First-principles data

At the r2SCAN level, monoclinic Pt6Rh2CoSc3 in C2/m, No. 12 (under biaxial strain of -3.6% in the (001) plane, other dimensions fixed) shows an average distance from each atom to its closest neighbor of 2.683 Å, a d_min(Rh–first shell) of 2.682 Å and a longest Rh–neighbour distance in the first coordination sphere of 2.804 Å.
According to PBEsol, monoclinic BiGaNa in C2/m, No. 12 has a bulk modulus K of 19 GPa.